Simulation summary

At the r²SCAN+rVV10 level, o-HfO<sub>2</sub> (Pca2_1) anion-doped with S on 1.56% of the anion sublattice (relaxed lattice, Hf<sub>32</sub>O<sub>63</sub>S simulation cell) shows an effective coordination number of Hf of 6.7, a mean bond length of Hf of 2.137 Å, an effective coordination number of O of 3.4, a mean bond length of O of 2.134 Å, an effective coordination number of S of 3.2 and a mean bond length of S of 2.417 Å.